DFT results

| crystal | symmetry | method | theoretical isolated monolayer bandgap [eV] |
|---|---|---|---|
| S1 Te1 Ti1 | P3m1, No. 156 | r2SCAN+D4 | 0.00 |